{"formula": "Ir3NiSi4Y2", "sg": "P-4m2", "xc": "r2SCAN", "sizes of spin moments (with spin-orbit coupling, Ni) [μB]": 0.34, "net spin moment (with spin-orbit coupling) [μB per formula unit]": 0.46}
{"formula": "Tl3Cu2MgF9", "sg": "P4/mmm", "xc": "r2SCAN", "sizes of spin moments (with spin-orbit coupling, Cu) [μB]": 0.77, "net spin moment (with spin-orbit coupling) [μB per formula unit]": 1.99}